DFT results

r²SCAN predicts that LiMo2O9As (space group Pmmn) has a vibrational frequency with the highest IR intensity of 619 cm^-1, an I_IR of the strongest band of 2076 km/mol, a total infrared absorption intensity of 10486 km/mol and a highest polar LO phonon frequency of 1041 cm^-1.